Calculations on the complex of Nb(C2H5)(CH3O)4 with Zn(C2H5)(CH3O) formed when Nb(CH3O)5 and Zn(C2H5)2 exchange ligands in the gas phase (S = 0) with ωB97X-D3(BJ) yield a Zn–O distance (bond formed in the reaction) of 2.06 Å and a bond order (Mayer) of the Zn–O bond formed on going from reactants to products of 0.32.
Calculations on the transition state of the gas-phase ligand exchange Cu(P(CH3)3)(acac) + Zn(C2H5)2 → Cu(P(CH3)3)(C2H5) + Zn(C2H5)(acac) (singlet path; acac: acetylacetonate) with ωB97X-D3(BJ) yield a length of the forming Zn–O bond of 2.07 Å and a Mayer's bond order for the nascent zinc-oxygen bond of 0.40.